{"compound": "methylated amorphous SiO2 model of SiOCH (2.8 × 10¹⁴ Si-CH3/cm², 1.4 × 10¹⁴ OH/cm²) following chemisorption by O-H* + MoO2Br2 → O-MoO2Br* + HBr", "system": "reaction MoO2Br* + H2 → MoHO2* + HBr, in-plane cell area 1.45 nm², pressure of the gas 10 Pa", "method": "transition-state theory on HSE06-D3(BJ)//r2SCAN+rVV10", "remark": "not checked against measurements; one patch of a glass that a learned potential made; the slab may have a lower form", "log10 of the net turnover frequency in s⁻¹ at 150 °C, neglecting competing reactions": -14.5, "log10 of the net turnover frequency in s⁻¹ at 250 °C, neglecting competing reactions": -11.2, "log10 of the net turnover frequency in s⁻¹ at 350 °C, neglecting competing reactions": -9.0, "log10 of the net turnover frequency in s⁻¹ at 450 °C, neglecting competing reactions": -7.4}